Calculated properties

YScAl₂N₄ (space group C2/m, monoclinic) by r2SCAN → d_min(N–first shell) 2.046 Å, largest N–ligand distance in the first coordination shell 2.425 Å